r2SCAN run on Y2Cr2C3 [C2/m] finished: net magnetization = 0.00 Bohr magnetons per atom